Computed values

amorphous HfO2 with 6.7 OH/nm², HfCl4 adsorbed on a full inhibitor layer of pinacolborane (bound by HBpin + H* → BC6H12O2* + H2; 3.3 per nm²), less one molecule per cell,, 1.19 nm² cell | rev-vdW-DF2//r2SCAN+rVV10 (remark: not checked against measurements; it binds more strongly between the inhibitors; one patch of a glass that a learned potential made) | molecular adsorption energy, E(surface + molecule) − E(surface) − E(molecule) -0.53 eV